Task: estimate the r²SCAN+rVV10 result for GaGeSbSe4 (space group R3m).
Answer: formation energy per atom -0.32 eV atom⁻¹

Task: estimate the LDA result for Cd7S4Te3 (space group R3m) (remark: doubtful: it includes the strain energy of another functional's geometry).
Answer: formation energy per atom -0.49 eV atom⁻¹

Q: What does MACE-MPA-0 (machine-learned potential) give for In6AlAs6Sb (space group R3m)?
A: The formation energy per atom is -0.23 eV atom⁻¹.

Q: What does r2SCAN give for Sc3Co2Ga (space group P4/mmm)?
A: The formation energy per atom is -0.48 eV atom⁻¹.

Task: estimate the r²SCAN+D3(BJ)-ATM result for Cu2InAlSe4 (space group I-4).
Answer: formation energy per atom -0.64 eV atom⁻¹

Task: estimate the HSE06 result for Sc3Hf2ZrIr6 (space group C2/m).
Answer: formation energy per atom -1.13 eV atom⁻¹

Task: estimate the r²SCAN+SOC result for Pd2AgS3 (space group P-3m1).
Answer: formation energy per atom -0.34 eV atom⁻¹

Q: What does vdW-DF-C09 give for Hg2SnGeP4 (space group I-4)?
A: The formation energy per atom is -0.06 eV atom⁻¹.

Task: estimate the rVV10 result for Sr2SnI6 (space group C2/m).
Answer: formation energy per atom -1.67 eV atom⁻¹

Q: What does PET-MAD-S 1.6 (machine-learned potential) give for Cd4STe3 (space group P3m1)?
A: The formation energy per atom is -0.60 eV atom⁻¹.

Task: estimate the MACE-MPA-0 (machine-learned potential) result for InFeNAs (space group R3m).
Answer: formation energy per atom 0.20 eV atom⁻¹

Q: What does vdW-DF2 give for SnSb2Se2Te2 (space group R3m)?
A: The formation energy per atom is -0.21 eV atom⁻¹.